Simulation summary

1. VMo₂CrN₄ [P-6m2], [11-20]–[0001] shear strain: +3.6%: GGA-PBEsol density of states within about 0.2 eV of the Fermi level 0.466 states/eV per atom, energy relative to the unstrained cell 9.635 meV/atom, shear stress 9.539 GPa
2. Zn₃P₂ [Pn-3m]: PBE+rVV10L density of states within about 0.2 eV of the Fermi level 0.129 states/eV per atom
3. NiAuMg₂ [P4/mmm], (110) in-plane biaxial strain of +1%: r²SCAN density of states within about 0.2 eV of the Fermi level 0.460 states/eV per atom, mean Fermi velocity 6.885 10⁵ m/s
4. InGaTe2 [P4/mmm]: r²SCAN density of states within about 0.2 eV of the Fermi level 0.428 states/eV per atom, mean Fermi velocity 8.370 10⁵ m/s